First-principles data

Task: estimate the M08-SO result for a P-for-Se substitution (site 2 of 2) in Hg₄SSe₃ in Pmn2₁, no. 31 (1 in 12).
Answer: largest spin moment on one atom 0.070 μB

Q: What does PBEsol give for Mn₆Co₆WGe₅ in P-62m, no. 189 (far pair) (remark: doubtful: the cell, or its vacuum, may be too small for this result)?
A: The net spin moment of the cell is 28.57 μB and the interaction energy of the pair (negative for attraction) is 0.248 eV.

Task: estimate the HSE06 result for a (100)-oriented surface of TiSiC₂ in P-4m2, no. 115 (14.3 Å film).
Answer: calculated smallest direct gap 1.383 eV

Q: What does PBEsol give for neutral Ge on the Rh site in Ba₂RuRhGe₂ in P-4m2, no. 115 (24-atom cell)?
A: The mean outward shift of the defect site's first shell of neighbours is 0.103 Å and the largest shift of a host atom is 0.107 Å.